{"formula": "Ru(0001) surface with a monolayer of hydrogen adsorbed at fcc hollow sites", "case": "C atom (in C11H24HfN3, which has no bond to the surface; bonded to H, 2 C and Hf; one of 5 alike) of reacted HfCp(NMe2)3 (turned into C11H24HfN3 (with H from the slab, with no bond to the surface)), coverage 0.99 × 10¹⁴ cm⁻²", "xc": "r2SCAN ΔSCF on r2SCAN+rVV10 geometries", "remark": "not checked against measurements; other products may be lower", "initial-state part of the C 1s shift (relative to C bonded to H, 2 C and Hf in gaseous HfCp(NMe2)3, after adding the adsorbate-free surface's work function) [eV]": 2.32}